compound & system & theory & remark & adsorption energy relative to that on the clean surface (positive = destabilized) [eV] \\
\hline
Ru(CO)$_{3}$ adsorbed on O-precovered Ru(0001) with 12.6 O atoms per nm² & 1.59 nm² surface supercell & RPBE//rev-vdW-DF2 & the same calculation in rev-vdW-DF2 missed its lab check on clean surfaces; the clean surface's cell may differ in width; it binds differently on the clean surface & 1.39 \\
CH3CH2I adsorbed on Ir(111) precovered with 1.9 hfac per nm² & 1.61 nm² cell, hfac: hexafluoroacetylacetonate & optB88-vdW//rev-vdW-DF2 & the same calculation in rev-vdW-DF2 missed its lab check on clean surfaces; the clean surface's cell may differ in width & -0.23 \\
MoF6 adsorbed on Mo(110) precovered with 23.2 B per nm² & 1.12 nm² cell & rev-vdW-DF2 & this method missed its lab check on clean surfaces; it binds differently on the clean surface & 2.20 \\
Co(iPr-amd)2 adsorbed on Si-terminated CoSi2(111) precovered with 16.1 Si per nm² & 1.49 nm² cell, iPr-amd: N,N'-diisopropylacetamidinate & optB88-vdW//rev-vdW-DF2 & the same calculation in rev-vdW-DF2 missed its lab check on clean surfaces; it binds differently on the clean surface & 0.95 \\
Cu(hfac)2 adsorbed on Al-terminated θ-CuAl2(001) precovered with 3.8 CH3 per nm² & 1.83 nm² cell, hfac: hexafluoroacetylacetonate & optB88-vdW//rev-vdW-DF2 & the same calculation in rev-vdW-DF2 missed its lab check on clean surfaces; the surface itself rearranges; it may split as it lands; the search may have missed a lower arrangement of the layer; it binds differently on the clean surface & 0.36 \\
Al(CH3CH(CH2)CH3)3 adsorbed on Al/Ni-terminated NiAl(110) precovered with 3.0 (Cp) per nm² & 1.64 nm² surface supercell & optB88-vdW//rev-vdW-DF2 & the same calculation in rev-vdW-DF2 missed its lab check on clean surfaces; it may split as it lands; an adsorbed state may be short-lived; it binds differently on the clean surface & -0.03 \\
adsorbed SiH$_{3}$ on a NiSi(111) surface terminated by nickel and silicon and already carrying 1.9 acetylacetonate ligands per square nanometer & 1.54 nm² cell, acac: acetylacetonate & RPBE//rev-vdW-DF2 & the same calculation in rev-vdW-DF2 missed its lab check on clean surfaces; the clean surface's cell may differ in width & 0.27 \\
SiH3 adsorbed on Ni-terminated δ-Ni2Si(100) (axes b < a < c) precovered with 1.9 (EtCp) per nm² & 1.57 nm² surface supercell & optB88-vdW//rev-vdW-DF2 & the same calculation in rev-vdW-DF2 missed its lab check on clean surfaces; the clean surface's cell may differ in width & 0.67 \\